First-principles data

Formula  Functional  ΔE_c (In0.25Ga0.75As0.4375Sb0.5625 relative to AlSb) [eV]  ΔE_v (AlSb relative to In0.25Ga0.75As0.4375Sb0.5625) [eV]  Calculated bandgap of AlSb [eV]  Calculated bandgap of In0.25Ga0.75As0.4375Sb0.5625 [eV]
AlSb/In0.25Ga0.75As0.4375Sb0.5625 heterostructure on a (001) InAs substrate  HSE06 + SOC  -0.849  -0.268  1.419  0.303